Simulation summary

We ran transition-state theory on HSE06-D3(BJ)//r2SCAN+rVV10 on the reaction O-H* + HfCpCl3 → O-HfCl3* + CpH (HfCpCl3 = trichloro(cyclopentadienyl)hafnium) at a full inhibitor layer of aniline (bound by aniline + OH* → C6H6N* + H2O; 4.2 per nm²) on amorphous HfO2 with 6.7 OH per nm² (1.19 nm² cell, gas at 10 Pa) (remark: not checked against measurements; a surface atom is drawn up, over an unknown barrier; from a constrained structure, not a true saddle; one patch of a glass that a learned potential made; the inhibitors move aside, over an unknown barrier; with estimated vibrations) and found that its log10 of the surface reaction rate constant relative to the adsorbed state, k in s⁻¹, T = 250 °C is -24.6.